We ran optB88-vdW on NbB₂ [I4₁/amd] and found that its density of states within about 0.2 eV of the Fermi level is 0.336 states/eV per atom.